DFT results

Boltzmann equation in PET-OMat, on a structure that the potential relaxed and DFT didn't gives Mg3V2F10 (C2/m) (temperature: 300) an average phonon thermal conductivity at 300 K from Boltzmann transport with an ML potential of 9.08 W m-1 K-1, a largest principal value of the lattice thermal conductivity tensor at 300 K (machine learning interatomic potential, phonon BTE) of 14.76 W m-1 K-1, a min. principal κ_L (300 K, BTE, MLIP) of 5.99 W m-1 K-1, a MLIP-based Boltzmann-transport lattice thermal conductivity anisotropy (highest/lowest direction) at 300 K of 2.47, a MLIP-BTE average κ_lat at 300 K with no isotope scattering of 9.12 W m-1 K-1 and a MLIP-predicted mean relative line width of the phonon modes at 300 K from the Peierls-Boltzmann equation of 1.59 %.
r2SCAN+rVV10 gives K4Sr28Sn11Bi28 (No. 81) a phononic thermal conductivity κ_ph parallel to the crystallographic a axis at 300 K from the BTE at the r2SCAN level of 0.26 W m-1 K-1, a component of the lattice thermal conductivity tensor along b at 300 K (DFT-r2SCAN, BTE) of 0.26 W m-1 K-1, a phonon thermal conductivity along the c axis at 300 K from r2SCAN Boltzmann transport calculations of 0.28 W m-1 K-1, a Λ_50 at 300 K (phonon BTE, r2SCAN) of 20.8 nm, a directionally averaged lattice thermal conductivity κ_l at 300 K for a monoisotopic composition (Peierls–Boltzmann equation, r2SCAN) of 0.27 W m-1 K-1 and a Γ_4ph/Γ_total of heat-carrying phonons at 300 K (r2SCAN, BTE) of 10.4 %.
HSE06 predicts that kyanite-type Al2GeO5 (temperature: 300) has a c-axis lattice thermal conductivity at 300 K from the Boltzmann transport equation with HSE06 of 21.87 W m-1 K-1.
rev-vdW-DF2 predicts that Ta6Te5 (No. 63) has a density of 9.52 g cm⁻³, an energy relative to the most stable decomposition products of 27 meV/atom and a density of states at the Fermi level of 0.50 per eV per atom.
r²SCAN predicts that RbSnBi (No. 20) (temperature: 300) has a phonon thermal conductivity along the c axis at 300 K from r2SCAN Boltzmann transport calculations of 0.26 W m-1 K-1.
HSE06, on the structure from r2SCAN+rVV10, of the electrons alone, at long wavelengths gives RbErBeCl6 (No. 143) an optical birefringence from the HSE06 hybrid functional of 0.070 and a n (HSE06) of 1.584.
r2SCAN+rVV10 predicts that a (010) slab of In2Te5(I) (No. 9) has a surface energy γ of 0.3 J/m².
phonons at Γ and the response to a field (r2SCAN) predicts that sulvanite Cu3NbTe4 (No. 215) (temperature: 600, bands: hse06, carriers: electrons, doping: 19) has a static dielectric constant ε_s (AMSET input) of 9.3 and an effective polar phonon frequency in energy units of 17 meV.
r²SCAN gives a (11-20) slab of NaGa3N3H (No. 156) a surface energy γ of 1.6 J/m².
r2SCAN+rVV10 gives the (100) surface of SrCd2Sb2 (Pnma) (remark: may be polar) a surface energy γ of 0.6 J/m².
r²SCAN gives a (001) slab of CaFe2O4-type BaLa2O4 an ionization potential of 4.5 eV.
r²SCAN predicts that a (110) slab of K6Mg3As4S16 (No. 220) has a surface energy γ of 0.4 J/m².
r²SCAN gives BiWO2 (P2/c) (remark: the magnetic order is undecided) a magnetization M of 0.0 μ_B/atom.
HSE06 gives Fe3RuS8 (No. 10) a calculated VBM–CBM gap of 2.1 eV.
r²SCAN gives Hf6CN3 (Pm) a density of 13.27 g cm⁻³, an energy relative to the most stable decomposition products of 2 meV/atom, a cohesive energy (E_coh) of 7.46 eV atom⁻¹ and a density of states at the Fermi level of 0.38 per eV per atom.
Boltzmann equation in PET-OMat, on a structure that the potential relaxed and DFT didn't gives Cu2NiSnO4 (No. 13) (temperature: 300) a Γ_4ph/Γ_total of heat-carrying modes (300 K, BTE, ML potential) of 17.0 %, a Λ_50 at 300 K (phonon BTE, MLIP) of 126.1 nm, a lattice contribution to the a-axis thermal conductivity at 300 K (MLFF + BTE) of 20.79 W m-1 K-1, a phononic thermal conductivity κ_ph parallel to the crystallographic b axis at 300 K from the BTE with a machine learning potential (MLP) of 7.74 W m-1 K-1 and a c-axis lattice thermal conductivity at 300 K from the Boltzmann transport equation with a machine-learned potential of 9.80 W m-1 K-1.